We ran r2SCAN on AlAs (F-43m) (biaxial tension, εxx = εyy, σzz = 0, z ⊥ (110)) and found that its in-plane normal stress (along [001], at the highest stress, positive in tension) is 14.5 GPa, its in-plane normal stress (perpendicular to [001] in the plane, at the highest stress, positive in tension) is 14.0 GPa, its shortest Al-As distance (among the unstrained crystal's neighbours, at the highest stress) is 2.53 Å and its longest Al-As distance (among the unstrained crystal's neighbours, at the highest stress) is 2.91 Å.

We ran r2SCAN on LiTaO3 (R3c) (LiNbO3-type phase, biaxial tension in (11-20), εxx = εyy, σzz = 0, z normal to the plane) (remark: past the first instability in r2SCAN) and found that its in-plane normal stress (along [1-100], at the highest stress, positive in tension) is 11.4 GPa and its in-plane normal stress (perpendicular to [1-100] in the plane, at the highest stress, positive in tension) is 22.7 GPa.

We ran r2SCAN on NbAl3 (I4/mmm) (D0₂₂ structure, uniaxial strain (not stress) normal to (110), lateral lattice constrained) and found that its in-plane normal stress (along [001], at the highest stress, positive in tension) is 7.48 GPa, its in-plane normal stress (perpendicular to [001] in the plane, at the highest stress, positive in tension) is 5.18 GPa, its shortest Nb-Al distance (among the unstrained crystal's neighbours, at the highest stress) is 2.71 Å, its longest Nb-Al distance (among the unstrained crystal's neighbours, at the highest stress) is 3.28 Å, its shortest Al-Al distance (among the unstrained crystal's neighbours, at the highest stress) is 2.71 Å and its longest Al-Al distance (among the unstrained crystal's neighbours, at the highest stress) is 3.28 Å.